Task: estimate the HSE06 result for a Bi atom occupying a Sn lattice site (site 1 of 3) in tetragonal Ir₅Sn₇ in I4mm (site fraction 1/21).
Answer: N(E) within ~0.4 eV of EF 0.244 states/eV per atom

Q: What does r2SCAN+rVV10 give for a Ge atom occupying a Tl lattice site in rhombohedral TlCoF₆ in R3̄ (site fraction 1/4)?
A: The total magnetization of the cell is 15 μ_B.

Q: What does GGA-PBEsol give for the (0001) facet of rhombohedral Ir₂CoAl₄ in R3̄m (t_film = 13.3 Å)?
A: The N(E) within ~0.2 eV of EF is 0.513 states/eV per atom.

Q: What does r²SCAN give for monoclinic Cd₂AlGaBi₂Te₂ in Pm?
A: The mass density is 6.150 g/cm3, the average distance from each atom to its closest neighbor is 2.737 angstrom, the average nearest-neighbor distance around Ga (CN = 4) is 2.743 angstrom and the average nearest-neighbor distance around Al (CN = 4) is 2.738 angstrom.

Task: estimate the r²SCAN result for the (101̄0) facet of trigonal SrSn₂Se₃ in P3̄m1 (t_film = 7.4 Å).
Answer: computed direct gap Eg,dir 0.639 eV

Task: estimate the GGA-PBEsol result for tetragonal HfZrCoSi₂ in I4̄m2.
Answer: bulk modulus B 149 GPa

Q: What does GGA-PBEsol give for a Br atom occupying a S lattice site (site 2 of 3) in enargite-type Cu₃SbS₄ (site fraction 1/16)?
A: The N(E) within ~0.4 eV of EF is 0.378 states/eV per atom.

Q: What does HSE06 give for the (111) facet of cubic IrRh₃ in Pm3̄m (t_film = 10.9 Å)?
A: The N(E) within ~0.2 eV of EF is 1.001 states/eV per atom.

Task: estimate the GGA-PBEsol result for cubic RbCdF₃ in Pm3̄m.
Answer: atomic volume 17.3 Å3/atom

Task: estimate the HISS result for the (100) surface of Sr4CaS5 in I4/mmm (4.2 Å film).
Answer: VBM depth below vacuum 5.63 eV

Task: estimate the r2SCAN+rVV10 result for the (001) facet of orthorhombic TaNiGe in Pnma (t_film = 7.1 Å).
Answer: surface energy σ 2.86 J/m^2

Task: estimate the HSE06 result for monoclinic NaRuF₆ in C2.
Answer: net spin moment 0.38 Bohr magnetons per atom

Task: estimate the GGA-PBEsol result for the (100) facet of tetragonal RuCoNiAl in I4̄m2 (t_film = 3.6 Å).
Answer: N(E) within ~0.2 eV of EF 1.174 states/eV per atom, spin polarization ratio near the Fermi energy -21.01 % and max. atomic spin moment ms 1.468 μ_B

Task: estimate the GGA-PBEsol result for a (100) film of Pd2AuIn2 (about 11 Å thick (on the ordered crystal's own axes), with Cu for the outermost In).
Answer: electron work function 4.51 eV

Q: What does HISS give for tetragonal Mg₂Rh₅NiB₂ in P4/mbm?
A: The N(E) within ~0.4 eV of EF is 0.236 states/eV per atom, the spin polarization ratio near the Fermi energy is -4.49 % and the max. atomic spin moment ms is 1.423 μ_B.

Q: What does PBEsol+DMFT give for Ni2CuAgIn2 in Amm2?
A: The largest paramagnetic-state d-shell local moment at long times is 0.063 μ_B, the largest instantaneous d-electron local moment is 0.969 μ_B and the mass enhancement m*/m is 1.258.

Q: What does r2SCAN+SOC give for neutral F at an interstitial site in hexagonal BaCuAs in P6₃/mmc (24-atom supercell, referenced to the pure elements)?
A: The defect formation enthalpy ΔHf is -3.97 eV.

Task: estimate the HSE06+D3(BJ) result for monoclinic HfSTe in Pm.
Answer: N(E) within ~0.4 eV of EF 0.063 states/eV per atom

Task: estimate the HISS result for the (001) surface of Mg2Si in Pnma (12.0 Å film).
Answer: electron work function 3.59 eV

Q: What does HSE06 give for the (112̄0) facet of rhombohedral Mg₂Zn₃S₂Te₃ in R3m (t_film = 4.2 Å)?
A: The computed band gap Eg is 3.57 eV.

Q: What does PET-OMat-S (machine-learned potential) give for a neutral Pt vacancy in Co2PtNi3 in Amm2 (36-atom cell, from the pure elements)?
A: The defect formation enthalpy ΔHf is 1.74 eV.

Q: What does r²SCAN give for a neutral vacancy on the Y sublattice in hexagonal YPt₆B₂ in P6/mmm (54-atom supercell, referenced to the pure elements)?
A: The defect formation enthalpy ΔHf is 5.57 eV.

Task: estimate the MACE-MPA-0 (machine-learned potential) result for triclinic Ag₃AuHg₂O₈ in P1̄.
Answer: formation energy from the elements -0.22 eV/atom

Q: What does HSE06 give for the (112̄0) facet of hexagonal Sc₂PBi in P6₃/mmc (t_film = 9.4 Å)?
A: The N(E) within ~0.2 eV of EF is 0.333 states/eV per atom.